1. bare CoSi2(111), ending in a Si-Co-Si trilayer, reaction [C6H6N]* + MoCl5 → Cl* + [C6H6N]MoCl4 at a full inhibitor layer of aniline (bound by aniline → C6H6N* + H*; 3.6 per nm²), 1.10 nm² cell: rev-vdW-DF2//r2SCAN+rVV10 (remark: not checked against measurements) reaction energy (from the separated reactants to the adsorbed products) 0.71 eV, reaction energy (from the separated reactants to the separated products) 0.03 eV
2. a-HfO2 (6.7 OH/nm²), reaction O-H* + Mo(PhEt)2 → O-Mo(PhEt)(PhEt·H)* (Mo(PhEt)2 = bis(ethylbenzene)molybdenum), 1.19 nm² cell: r2SCAN+rVV10 (remark: one patch of a glass that a learned potential made) length of the new H-C bond in the product 1.09 Å, length of the new Mo-O bond in the product 2.17 Å
3. clean TiN (100) facet, reaction [C6H6N]* + Mo(CO)6 → [C6H6N]Mo(CO)5* + CO at a full inhibitor layer of aniline (bound by aniline → C6H6N* + ½ H2; 4.5 per nm²), 1.78 nm² cell, gas at 10 Pa: transition-state theory on r2SCAN+rVV10 (remark: not checked against measurements; from a constrained structure, not a true saddle; the final products' energy is unknown; with estimated vibrations) log10 of the net rate per site in s⁻¹, ignoring competing reactions (150 °C) -59.5, log10 of the net rate per site in s⁻¹, ignoring competing reactions (250 °C) -48.5, log10 of the net rate per site in s⁻¹, ignoring competing reactions (350 °C) -41.0
4. hydroxylated α-cristobalite SiO2(101) (4.9 single silanols/nm²), reaction Mo(CO)6 → Mo(CO)5* + CO, 1.63 nm² cell, gas at 10 Pa: transition-state theory on r2SCAN+rVV10 (remark: not checked against measurements) Arrhenius activation energy of desorption of the gaseous product (250 °C) 0.10 eV, log10 of the prefactor of desorption of the gaseous product in s⁻¹ (250 °C) 13.8, log10 of the rate constant of desorption of the gaseous product in s⁻¹ (250 °C) 12.8
5. bare W(110) slab, reaction [C4H9S]* + Hf(MeCp)2Me(OMe) → Me* + [C4H9S]Hf(MeCp)2(OMe) (Hf(MeCp)2Me(OMe) = methoxo(methyl)bis(methylcyclopentadienyl)hafnium) at a full inhibitor layer of butanethiol (bound by BuSH → C4H9S* + ½ H2; 6.1 per nm²), less one molecule per cell,, 1.48 nm² cell, gas at 10 Pa: transition-state theory on r2SCAN+rVV10 (remark: not checked against measurements; from a constrained structure, not a true saddle; the reference layer relaxed to a lower form; with estimated vibrations) log10 of the prefactor of the reaction from the adsorbed state in s⁻¹ (250 °C) 9.7, log10 of the rate constant of the reaction from the adsorbed state in s⁻¹ (250 °C) -37.6
6. bare Ru(0001) slab, reaction [C6H4FN]H* + Ru(EtCp)2 → [C6H4FN]Ru(EtCp)* + EtCpH (Ru(EtCp)2 = bis(ethylcyclopentadienyl)ruthenium) at a full inhibitor layer of FC6H4NH2 (bound by FC6H4NH2 → C6H5NF* + ½ H2; 2.5 per nm²), 1.57 nm² cell, gas at 10 Pa: transition-state theory on rev-vdW-DF2//r2SCAN+rVV10 (remark: not checked against measurements; with estimated vibrations) log10 of the rate constant of the reaction from the adsorbed state in s⁻¹ (250 °C) -10.2
7. bare Cu(100), reaction RuO4 → RuO3* + O*, 1.01 nm² cell: r2SCAN+rVV10 Bader charge of the reacting Cu atom at the transition state 0.14 e, Bader charge of the reacting Ru atom at the transition state 1.55 e, Bader charge of the reacting O atom at the transition state -1.06 e
8. Mo(110), with half a layer of O in threefold hollows (2×1), reaction [C4H9S]* + MoCl5 → Cl* + [C4H9S]MoCl4* at a full inhibitor layer of butanethiol (bound by BuSH → C4H9S* + ½ H2; 5.0 per nm²), less one molecule per cell,, 1.82 nm² cell, gas at 10 Pa: transition-state theory on rev-vdW-DF2//r2SCAN+rVV10 (remark: not checked against measurements; each molecule is taken to wait as the bound ion; from a constrained structure, not a true saddle; the adsorbed precursor is ionized, so this holds only at about one per cell; the product can fall back, so it assumes a further step that takes 1 s; the reference layer relaxed to a lower form; the top may be a constrained point on the way into the layer; with estimated vibrations) log10 of the net rate per site in s⁻¹, ignoring competing reactions (250 °C) -3.7, log10 of the net rate per site in s⁻¹, ignoring competing reactions (400 °C) -5.9, log10 of the net rate per site in s⁻¹, ignoring competing reactions (550 °C) -7.4
9. a-Al2O3 (7.2 OH/nm²), reaction O-H* + MoCl5 → O-MoCl4* + HCl at a full inhibitor layer of benzoic acid (bound by PhCOOH + OH* → C7H5O2* + H2O; 4.5 per nm²), 1.11 nm² cell, gas at 10 Pa: transition-state theory on optB88-vdW//r2SCAN+rVV10 (remark: not checked against measurements; from a constrained structure, not a true saddle; one patch of a glass that a learned potential made; the slab has a lower form; with estimated vibrations) log10 of the rate constant of the reaction from the adsorbed state in s⁻¹ (400 °C) -25.5